Calculated properties

AlGdPd, (10-10)-oriented film, thickness ~12 Å, Y replacing the outermost Gd atoms; PBEsol; magnetic moment: 1.59 μB/atom
Cr2PdTe6 in P-31m, #162, 2D form, 2-layer stack; HSE06; magnetic moment: 0.61 μB/atom
Co2Fe3Mn2 in C2/m, #12, (110) face, slab thickness = 11.4 Å; PBEsol; magnetic moment: 1.83 μB/atom
F8FeSb2 in C2/m, #12; PBEsol; magnetic moment: 0.36 μB/atom
Np4O3S in Pm-3m, #221; r2SCAN; magnetic moment: 2.16 μB/atom
rhombohedral LaMnO3; r2SCAN+rVV10; magnetic moment: 0.80 μB/atom
F6NaRb2Ru in Fm-3m, #225, (110) face, slab thickness = 9.0 Å; PBEsol; magnetic moment: 0.10 μB/atom
MnCoGe in P63/mmc, (10-10) surface, 13.9 Å film; PBEsol; magnetic moment: 1.04 μB/atom
PS4V in C2/m, #12; HSE06+D3(BJ); magnetic moment: 0.33 μB/atom
InMoO4 in P2_1/c, #14; PBEsol; magnetic moment: 0.07 μB/atom
FeO6YZn in P312, #149; WC (remark: doubtful); magnetic moment: 0.12 μB/atom
InNi5 in Cmmm, #65, (100) face, slab thickness = 3.6 Å; r2SCAN; magnetic moment: 0.56 μB/atom